C16H16O5S (space group P-1, no. 2), nitrogen atom occupying an oxygen lattice site (N_{O}), crystallographic site 2i, (x, y, z) = (0.38, 0.75, 0.55) by r²SCAN+rVV10 with HSE06 band edges -> zero phonon line (hole capture at charge -1) 2.82 eV, relaxation energy (hole capture at charge -1) 0.32 eV, mean phonon energy (hole capture at charge -1) 114 meV, classical barrier to nonradiative capture (hole capture at charge -1) 4.79 eV, emission peak if radiative (hole capture at charge -1) 2.49 eV, emission width at 300 K (hole capture at charge -1) 0.46 eV
hexagonal boron nitride, iron atom occupying a boron lattice site (Fe_{B}) by DFT-HSE06 -> zero phonon line (hole capture at charge -1) 3.63 eV, relaxation energy (hole capture at charge -1) 0.45 eV, mean phonon energy (hole capture at charge -1) 124 meV, classical barrier to nonradiative capture (hole capture at charge -1) 5.61 eV, emission peak if radiative (hole capture at charge -1) 3.18 eV, emission width at 300 K (hole capture at charge -1) 0.56 eV
Ga2AgSr5 (001) (space group I4/mcm, no. 140), outermost layer half a layer of Ag, subsurface 2 Sr by DFT-r2SCAN -> work function 2.7 eV
cation-ordered wurtzite WZn3N4 (010), outermost layer Zn2N2, subsurface ZnWN by DFT-r2SCAN -> outer atoms move out from slab middle (N) -0.04 Å, outer atoms move out from slab middle (Zn) -0.31 Å
Mo4La3O16F (space group P-1, no. 2), fluorine on the oxygen site (F_{O}), crystallographic site 2i, (x, y, z) = (0.45, 0.83, 0.0) by r²SCAN with HSE06 band edges -> unpaired electrons (charge +1) 0.00, unpaired electrons (charge 0) 1, unpaired electrons (charge -1) 0.00
BaMgBiF (space group P4/nmm), Co on Mg's site by r²SCAN+rVV10 with HSE06 band edges -> transition level above valence band (0/-1) 0.64 eV, transition level below conduction band (0/-1) 0.86 eV
C21H14BrClN2 (space group P-1, no. 2), selenium atom occupying a chlorine lattice site (Se_{Cl}) by r²SCAN+rVV10 with HSE06 band edges -> transition level above valence band (+1/0) 0.06 eV, transition level below conduction band (+1/0) 3.96 eV, transition level above valence band (0/-1) 2.27 eV, transition level below conduction band (0/-1) 1.75 eV
InCuNiTi (111) (space group F-43m, no. 216), outermost layer half a layer of Cu, subsurface In and, on the other side, outermost layer half a layer of Cu, subsurface Ti by DFT-r2SCAN -> mean surface energy 1.87 J/m², mean tensile surface stress averaged over directions 2.4 N/m
SnSrBa2O (121) (space group Imma, no. 74), outermost layer BaSr, subsurface Ba2Sn2O2 by r²SCAN+rVV10 -> work function 1.8 eV
MgGe2O5 (space group P-1, no. 2) by DFT-r2SCAN -> formation energy -2.1 eV/atom
bixbyite scandium oxide, vacancy–magnesium defect pair (V_{Sc}–Mg_{Sc}) by DFT-HSE06 (remark: the host may rearrange around v_Sc(+1)) -> binding energy (positive if they attract) (Mg_Sc(-1) + v_Sc(+1) → Mg_Sc–v_Sc(0)) 0.82 eV
ZrTe2Br2 (space group C2/m, no. 12) by r²SCAN+rVV10 -> calculated layer band gap 1.36 eV, calculated layer least direct gap 1.40 eV, calculated layer band gap with spin-orbit coupling 1.28 eV